First-principles data

crystal, symmetry, case, method, result
A15 V₃As, #223, "biaxial ε_∥ = +0.5%, (110) plane", PET-OMat-S (machine-learned potential), volume 13.3 Å³/atom
Fe2CuPtB4, Pm, -, MACE-MPA-0 (machine-learned potential), formation energy -0.07 eV/atom